Simulation summary

[a mean-field microkinetic model on rev-vdW-DF2 (worse than guessing on published processes)] thermal ALD of Ni on Ni(111) from Ni(CH2CHCH2)2, then O2, then NH3, doses: 10 Pa for 2 s then 100 Pa for 10 s then 100 Pa for 10 s, with 5 s purges (remark: this model missed its lab check; may miss an oxide, with no Hubbard U; the model has no sink for the precursor's carbon, so any that stays limits growth; saturation is unsure, as dense layers rebuild the surface; by-products leave only because the model's crowding weakens their binding; unlimited, CVD-like growth from an endless supply of gas, with solid C favoured): net Ni growth per cycle (300 °C) = 4.3 atoms/nm², net Ni growth per cycle (400 °C) = 11 atoms/nm²